DFT results

At the r²SCAN+SOC level, Cu2ZnGeTe2S2 (Fmm2, #42) (remark: doubtful: it includes the strain energy of another functional's geometry) shows an E_mix (ref. Cu2ZnGeTe4 and Cu2ZnGeS4, both I-42m) of 63.70 meV per atom.